crystal	functional	remark	Rh-C distance in the transition state (breaking bond) [Å]	C-O distance in the transition state (forming bond) [Å]	magnitude of the transition state's imaginary frequency (rigid slab) [cm-1]	net Bader charge on the adsorbate in the transition state [e]	zero-point correction to the forward barrier [eV]
reaction Rh(C2H4)2(Cp)* + O* → Rh(C2H4)2* + cyclo[CH(O)CHCHCHCH]* on Rh(100)	rev-vdW-DF2	the saddle is only one stage's, and another may be higher; DFT didn't follow the whole path	2.16	1.94	448	-0.95	-0.06